{"compound": "CdLi2SiS2Se2", "space_group": "Cc", "method": "MS2", "remark": "doubtful: it includes the strain energy of another functional's geometry", "ΔE relative to the Fmm2 configuration [meV per atom]": -1.299}
{"compound": "Al2In2PAs3", "space_group": "Cmm2", "system": "+3% biaxial strain parallel to (001)", "method": "HSE03", "calculated Eg (direct) [eV]": 1.430}
{"compound": "Ir8Ru", "space_group": "I4/mmm", "system": "uniaxial ε_[100] = +3%, ε⊥ = 0", "method": "MACE-MPA-0 (machine-learned potential)", "E_strained − E_unstrained [meV per atom]": 26.91, "uniaxial tensile stress (negative in compression) [GPa]": 18.70}
{"compound": "HgCdSSe", "space_group": "Cm", "method": "SevenNet-l3i5 (machine-learned potential)", "lowest q = 0 optical phonon frequency ν_opt (minus sign if imaginary) [1/cm]": 22.23}
{"compound": "CrBaSe3", "space_group": "Pm-3m", "system": "lattice fixed to that of BaMoSe3", "method": "AM05", "magnetic moment [μ_B/atom]": 0.51}
{"compound": "AlFeCu2O4", "space_group": "P-3m1", "method": "r²SCAN", "remark": "doubtful: the run may have ended in a false, metastable or unconverged electronic or spin state", "N(E) within ~0.2 eV of EF [states/eV per atom]": 0.431, "spin polarization near the Fermi level [%]": 10.15, "largest atomic spin magnetic moment [μ_B]": 2.562}
{"compound": "Al3Ag2Sr", "space_group": "P6/mmm", "method": "PET-OMat-S (machine-learned potential)", "volume [Å3/atom]": 20.6}
{"compound": "Ba2Mo2CO5", "space_group": "P4/mmm", "method": "PBEsol", "ΔEf [eV per atom]": -2.02}
{"compound": "Ni5Pd2Pt2", "space_group": "C2/m", "method": "LDA", "magnetic moment [μ_B/atom]": 0.51}
{"compound": "Ga4PAsBiSb", "space_group": "Pm", "method": "r²SCAN", "ΔEf [eV per atom]": -0.22}
{"compound": "SnAg2BeTe4", "space_group": "Fmm2", "method": "r²SCAN", "N(E) within ~0.4 eV of EF [states/eV per atom]": 0.193}
{"compound": "Mn2LaSi2N", "space_group": "Cmmm", "method": "r²SCAN", "magnetic moment [μ_B/atom]": 0.00}
{"compound": "CuRu2Ti3", "space_group": "P4/mmm", "system": "+2.4% [001] uniaxial strain", "method": "r²SCAN", "avg. transverse strain εT [%]": -0.662}
{"compound": "MnRuPtGa", "space_group": "R3m", "method": "PBEsol", "N(E) within ~0.4 eV of EF [states/eV per atom]": 0.603, "largest atomic spin magnetic moment [μ_B]": 3.495}
{"compound": "Sn4CuPt3Ba2", "space_group": "P-4m2", "system": "uniaxial ε_[001] = +4.5%, ε⊥ = 0", "method": "r²SCAN", "N(E) within ~0.2 eV of EF [states/eV per atom]": 0.511, "uniaxial tensile stress (negative in compression) [GPa]": 4.607}
{"compound": "Pd3AuIn5Sn3", "space_group": "Cm", "system": "on the lattice of Cu3AuIn5Sn3", "method": "HSE03", "N(E) within ~0.4 eV of EF [states/eV per atom]": 0.305}